Simulation summary

wurtzite BeS | r2SCAN+rVV10 | E_f: -1.2 eV/atom; vs lab value: BeS (sphalerite, F-43m): formation enthalpy = -56.1 kcal/mol (powder)
Hf₃ZrO₈ (#48) | r²SCAN | E_f: -3.7 eV/atom
NdScTe₆ (#6) | r2SCAN+rVV10 | E_f: -0.9 eV/atom
Hf₂Zr₂C₃Cl₂ (#166) | r2SCAN+D4 | E_f: -1.5 eV/atom
Rb₁₂Th₆Se₁₉ (#1), spin-unpolarized | r2SCAN+rVV10 | E_f: -1.8 eV/atom
BaLa4Si3O13 (P21/m) | r²SCAN | E_f: -3.5 eV/atom
Cd₂ZnBe₇Te₁₀ (#115) | r2SCAN+rVV10 | E_f: -0.4 eV/atom
Si₃P₄ (#12) | r²SCAN | E_f: -0.1 eV/atom
BaSm₂PdO₅ (#62) | r²SCAN | E_f: -2.9 eV/atom
BaTa2Si4O14 (Pc) | r²SCAN | E_f: -3.1 eV/atom
MgZn₂O₃ (#156) | r²SCAN | E_f: -2.0 eV/atom
Rb₆MnInO₆ (#10) | r2SCAN+U | E_f: -1.6 eV/atom
PaRe₂Ge (#225) | GGA-PBEsol | E_f: 0.2 eV/atom
LaAgO2 (R-3m) | r2SCANh | E_f: -2.4 eV/atom
HgAl₂SnP₄ (#82) | HSE | E_f: -0.4 eV/atom
Ba13Sn5Te12 (P-3m1) | GGA-PBEsol | E_f: -1.5 eV/atom
Cd4SiAs4 (P21) | r2SCAN+rVV10 | E_f: -0.1 eV/atom
VMnFe₆ (#123) | r²SCAN | E_f: 0.0 eV/atom
Li₄LuSc₃C₂O₄ (#160) | r²SCAN | E_f: -2.0 eV/atom
W₅Ge₃ (#140) | GGA-PBEsol | E_f: 0.3 eV/atom
MgCrVF6 (Pmn21) | r²SCAN | E_f: -3.2 eV/atom
Ta₂PbC (#194) | r²SCAN | E_f: -0.2 eV/atom
LiBa₃GaP₂H₂S (#25) | r²SCAN | E_f: -1.1 eV/atom
Hg₂SnS₂Br₂ (#14) | r2SCAN+rVV10 | E_f: -0.5 eV/atom